Computed values

When monoclinic CdMgZnSSe$_2$ in Cc, no. 9 (uniaxial strain ε = -0.75% along [010]) is calculated with DFT-PBEsol, the average volume per atom is 24.2 Å3/atom.
When orthorhombic Mo$_2$Sn$_3$Sb in Fmm2, no. 42 is calculated with SOGGA11, the average volume per atom is 21.2 Å3/atom.
We ran DFT-HSE06 on tetragonal BaMg$_2$PtAu in I4mm, no. 107 and found that its average volume per atom is 24.2 Å3/atom.
When SiSTe in R-3m (+0.75% biaxial strain in the (0001) plane) is calculated with optB86b-vdW, the average volume per atom is 22.7 Å3/atom.